Calculated properties

Formula & Case & Functional & Shortest P-O bond length [Å] & Longest P-O bond length [Å] & O-H bond length [Å] \\
\hline
gaseous H3PO4 & name: phosphoric acid & ωB97X-D3(BJ) & 1.462 & 1.588 & 0.964 \\